DFT results

MoHfCN [P3m1], neutral V_Mo, 36-atom cell by DFT (PBE) -> density of states within about 0.4 eV of the Fermi level 0.330 states/eV per atom
GaIn2NAs2 [P3m1], neutral N_As (next to 4 In), 24-atom cell by DFT (PBE) (remark: doubtful) -> density of states within about 0.4 eV of the Fermi level 0.122 states/eV per atom